With r2SCAN+D3(BJ)-ATM+SOC, we obtain for HfW2O8 in P-3m1 (-0.8% biaxial strain in the (0001) plane) an E_strained − E_unstrained of 0.804 meV atom⁻¹ and an average in-plane stress (tensile positive) of -0.999 GPa. With AM05, we obtain for TaNi in #129 a formation enthalpy of -0.25 eV atom⁻¹.